Calculated properties

| formula | space group | theory | result | experiment |
|---|---|---|---|---|
| GaAs | R-3m | PBEsol | ρ_calc 5.216 g cm⁻³; mean nearest-neighbour (NN) spacing 2.456 Å; unit-cell parameter a 4.005 Å; c lattice constant 19.89 Å; As-site bond length averaged over the 4 nearest neighbours 2.463 Å | GaAs (phase not stated): density 5.34 g/cm³ (single crystal, 4 K) |
| wurtzite GeC | P63mc | PBE | ρ_calc 5.761 g cm⁻³; mean nearest-neighbour (NN) spacing 1.991 Å; unit-cell parameter a 3.247 Å; c lattice constant 5.343 Å; closest interatomic contact involving germanium 1.991 Å | - |